Simulation summary

iron gallium silicide (Fe5Ga2Si) in I4/mmm, (001) surface plane by r²SCAN => surface energy 1.9 J/m²